DFT results

## trigonal Au2Pt in P-3m1, no. 164
EAM (force field) results
average volume per atom: 16.4 Å3/atom

## trigonal LiScS2 in P3m1, no. 156
hybrid DFT (HSE06) results
calculated Eg: 2.94 eV

## tetragonal CuMn in P4/mmm, no. 123
DFT-PBEsol results
average volume per atom: 11.7 Å3/atom

## tetragonal Fe2LaGe2 in I4/mmm, no. 139
DFT-PBEsol results
average volume per atom: 16.7 Å3/atom

## orthorhombic Pt4VMnTa2 in Cmmm, no. 65
PET-OMat-S (machine-learned potential) results
K0: 207 GPa

## orthorhombic MgGeZn2S2O2 in Pmm2, no. 25
DFT-PBEsol results
CBM effective mass: 0.53 m0

## Ta2Co3Ni in R-3m
DFT (LDA) results
calculated Eg: 0.00 eV

## tetragonal Mo3TaW2 in P4mm, no. 99, at the lattice parameters of Ti2TaMo3
DFT (r2SCAN) results
average DOS within approximately ±0.2 eV of the Fermi level: 0.467 states/eV per atom
Drude plasma energy ħω_p averaged over directions: 6.914 eV
unscreened plasma energy in the basal plane: 7.056 eV
c-axis Drude plasma frequency: 6.622 eV
direction-averaged ρλ: 8.893 10⁻¹⁶ Ω m²
in-plane ρλ product: 8.727 10⁻¹⁶ Ω m²

## Cd2AsI in I-42d, at 2 GPa
SevenNet-0 (machine-learned potential) results
lowest zone-centre optic mode frequency (negative when imaginary): 30.62 cm-1

## trigonal HfMo2O8 (hafnium molybdate) in P-3m1, no. 164, biaxially strained by -1.2% in the (0001) plane
HSE06+D3 results
lowest zone-centre optic mode frequency (negative when imaginary): 28.45 cm-1

## rhombohedral SnCr2MgO6 in R3, no. 146, at the lattice parameters of MnCr2SnO6
MACE-MPA-0 (machine-learned potential) results
remark: without LO-TO splitting
top zone-centre optical mode: 631 cm-1

## CaCd2ZnO4 in Imma
hybrid DFT (HSE06) results
calculated direct gap Eg,dir: 2.011 eV